DFT results

Ra2Mg(BO3)2 (R-3m) was studied in HSE06, with r2SCAN's spin-orbit correction, where its calculated band gap energy Eg of the photodiode material equals 6.08 eV.
CeHf7O16 (P1) (wavelength: 248, thickness: 2000, diameter: 80, bias: 5, gap: HSE06, bands: semilocal, electron mobility: 1) was studied in HSE06, with r2SCAN's spin-orbit correction (remark: with an input set by hand), where its calculated band gap energy Eg of the photodiode material equals 3.74 eV.
chalcopyrite AgAlSe₂ was studied in HSE06, with r2SCAN's spin-orbit correction, where its calculated band gap energy Eg of the photodiode material equals 2.26 eV.
chalcopyrite MgSiP₂ was studied in HSE06, without spin-orbit coupling, where its calculated band gap energy Eg of the photodiode material equals 1.99 eV.
Within HSE06, with r2SCAN's spin-orbit correction, MoTeSe (P-3m1) is found to have a calculated band gap energy Eg of the photodiode material of 0.93 eV.
Within HSE06, with r2SCAN's spin-orbit correction, mercury zinc sulfide (Hg₃ZnS₄) (P-43m) is found to have a calculated band gap energy Eg of the photodiode material of 1.01 eV.
SiSe (P2₁/c) (wavelength: 940, thickness: 600, diameter: 5, bias: 1.2, gap: HSE06, bands: hse06) was studied in HSE06, with r2SCAN's spin-orbit correction, where its calculated band gap energy Eg of the photodiode material equals 1.02 eV.
GeO2 (Pa-3) (wavelength: 248, thickness: 2000, diameter: 50, bias: 3, gap: HSE06, bands: semilocal, permittivity: 4.8) was studied in HSE06, with r2SCAN's spin-orbit correction (remark: with an input set by hand), where its calculated band gap energy Eg of the photodiode material equals 3.14 eV.
arsenopyrite-type RuAsS was studied in HSE06, with r2SCAN's spin-orbit correction, where its calculated band gap energy Eg of the photodiode material equals 1.56 eV.
Within HSE06, with r2SCAN's spin-orbit correction, In₅As₃Se₃ (Pmm2) is found to have a calculated band gap energy Eg of the photodiode material of 0.87 eV.
Within HSE06, with r2SCAN's spin-orbit correction, yttrium scandium nitride (YSc₂N₃) (P-3m1) is found to have a calculated band gap energy Eg of the photodiode material of 0.89 eV.
ZrSeS (P3m1) was studied in HSE06, with r2SCAN's spin-orbit correction, where its calculated band gap energy Eg of the photodiode material equals 1.20 eV.
Within HSE06, with r2SCAN's spin-orbit correction, barium platinum oxide (Ba₄Pt₃O₉) (P1) is found to have a calculated band gap energy Eg of the photodiode material of 3.30 eV.
Within HSE06, without spin-orbit coupling, brownmillerite Ca₂Al₂O₅ is found to have a calculated band gap energy Eg of the photodiode material of 5.31 eV.
α-Zn₃V₂O₈ was studied in HSE06, without spin-orbit coupling, where its calculated band gap energy Eg of the photodiode material equals 4.51 eV.
Ca2SnO4 (Pbam) was studied in HSE06, with r2SCAN's spin-orbit correction, where its calculated band gap energy Eg of the photodiode material equals 4.50 eV.
Ba₃Sc₂O₅I₂ (I4/mmm) was studied in HSE06, with r2SCAN's spin-orbit correction, where its calculated band gap energy Eg of the photodiode material equals 4.40 eV.
indium telluride (In₂Te₃) (Cc) (wavelength: 405, thickness: 500, diameter: 20, bias: 1.2, gap: HSE06, bands: semilocal) was studied in HSE06, with r2SCAN's spin-orbit correction, where its calculated band gap energy Eg of the photodiode material equals 1.14 eV.
magnesium mercury telluride (MgHgTe₂) (R3m) was studied in HSE06, with r2SCAN's spin-orbit correction, where its calculated band gap energy Eg of the photodiode material equals 0.75 eV.
Cd₄Te₃Se (Pmm2) was studied in HSE06, with r2SCAN's spin-orbit correction, where its calculated band gap energy Eg of the photodiode material equals 1.18 eV.
TeS2 (R-3m) was studied in HSE06, with r2SCAN's spin-orbit correction, where its calculated band gap energy Eg of the photodiode material equals 0.82 eV.
Within HSE06, with r2SCAN's spin-orbit correction, lead yttrium copper sulfide (PbYCuS₃) (Pnma) is found to have a calculated band gap energy Eg of the photodiode material of 2.09 eV.
BiSbS₃ (Pnma) was studied in HSE06, with r2SCAN's spin-orbit correction, where its calculated band gap energy Eg of the photodiode material equals 1.31 eV.
Within HSE06, with r2SCAN's spin-orbit correction, strontium tin selenide (SrSn₃Se₄) (Pm) is found to have a calculated band gap energy Eg of the photodiode material of 0.83 eV.
Within HSE06, with r2SCAN's spin-orbit correction, ScTeBr (Pmmn) is found to have a calculated band gap energy Eg of the photodiode material of 1.27 eV.
scheelite HfGeO₄ was studied in HSE06, with r2SCAN's spin-orbit correction, where its calculated band gap energy Eg of the photodiode material equals 6.22 eV.
Within HSE06, with r2SCAN's spin-orbit correction, bismuth scandium sulfide (BiSc₃S₆) (P2₁/m) is found to have a calculated band gap energy Eg of the photodiode material of 2.17 eV.
Within HSE06, with r2SCAN's spin-orbit correction, Cs₂SbBr₅ (I4mm) is found to have a calculated band gap energy Eg of the photodiode material of 3.24 eV.
bismuth scandium oxide (BiScO₄) (P2/c) was studied in HSE06, with r2SCAN's spin-orbit correction, where its calculated band gap energy Eg of the photodiode material equals 2.62 eV.
InGeTe₃ (R-3) (wavelength: 980, thickness: 1500, diameter: 20, bias: 2, gap: HSE06, bands: hse06, hole mobility: 45) was studied in HSE06, with r2SCAN's spin-orbit correction (remark: with an input set by hand), where its calculated band gap energy Eg of the photodiode material equals 0.99 eV.
Within HSE06, with r2SCAN's spin-orbit correction, SrGe₄O₉ (P321) is found to have a calculated band gap energy Eg of the photodiode material of 5.22 eV.
Within HSE06, with r2SCAN's spin-orbit correction, lanthanum yttrium oxide (La₃YO₆) (Ia-3) (wavelength: 193, thickness: 2000, diameter: 80, bias: 5, gap: HSE06, bands: semilocal) is found to have a calculated band gap energy Eg of the photodiode material of 4.54 eV.